DFT results

Compound	Space group	Case	Functional	Remark	Result
Cs2NaBi	P63/mmc, #194	-	r2SCAN	-	energy of formation -0.52 eV per atom
MnIr2Zn	P4/mmm, #123	-	PBEsol	not the ground state	volume 13.0 Å³ per atom
CaLaIrZn	Amm2, #38	-	PBEsol	-	transverse speed of sound in a polycrystal 1.863 km/s; elastic Debye temperature 216.2 K
Co6Fe3Al2In	Immm, #71	-0.75% uniaxial strain along [100]	PBEsol	-	volume 11.6 Å³ per atom
TaNbInB	P-3m1, #164	-	MACE-MPA-0 (machine-learned potential)	-	elastic constant C44 77.65 GPa; Poisson's ratio (Hill average) 0.292; longitudinal speed of sound in a polycrystal 4.909 km/s; transverse speed of sound in a polycrystal 2.661 km/s; elastic Debye temperature 347.0 K
Ge4SSe6Te	P3m1, #156	-	r2SCAN+D3(BJ)	-	elastic constant C33 33.63 GPa; elastic constant C44 7.97 GPa; Poisson's ratio (Hill average) 0.279
FeCoPdNi	P2/m, #10	+0.5% biaxial strain in the (001) plane	PBEsol	-	volume 12.0 Å³ per atom
Sn5C4O	Immm, #71	+1.5% biaxial strain in the (001) plane	MACE-MPA-0 (machine-learned potential)	-	energy relative to the unstrained cell 5.718 meV/atom; mean in-plane stress, positive in tension 4.341 GPa
La3Si2C2	I4/mmm, #139	-	PBEsol	-	energy of formation -0.34 eV per atom
TiPdGe	Pnma	at 10 GPa	PBEsol	-	density of states within about 0.4 eV of the Fermi level 0.424 states/eV per atom
C14H4S12	P21, #4	-	DD-r2SCANH	-	computed band gap 3.03 eV
Pb4SSe2Te	C2/m, #12	-	r2SCAN	-	lattice constant a 14.60 Å; lattice constant b 4.396 Å; lattice constant c 7.594 Å; density 7.931 g/cm³; mean distance to the nearest neighbour 3.072 Å; β of the conventional cell 99.84 °
K2AcBiTe4	P2/m, #10	-	B3LYP	-	computed smallest direct gap 2.587 eV
AgZnGaS3	Cm, #8	+2% biaxial strain in the (001) plane, other dimensions held	HLE17	-	computed smallest direct gap 1.543 eV
YCo2Si2	I4/mmm, #139	at 5 GPa	r2SCAN	-	change in volume -2.947 %
Cd2TaN3	C2/m, #12	+1.6% uniaxial strain along [100]	HSE06	doubtful	hole mass (harmonic mean over directions) 0.657 m_e